## diamond cubic Si, selenium-vacancy complex (Se(Si)–V(Si)), charge -1, spin 1/2, about Cs symmetry, nucleus: Se with 3 Si at 2.43 Å, part of the defect, 3.61 Å from the atom with the most spin
HSE results
remark: sensitive to the k-mesh; rough, as it's sensitive to the k-mesh; the isotropic part lacks core polarization; in a test radical the isotropic part was over 25% off the all-electron value
isotropic ⁷⁷Se hyperfine coupling constant: -13.0 MHz
anisotropic ⁷⁷Se hyperfine coupling constant b (A∥ = a + 2b): -0.48 MHz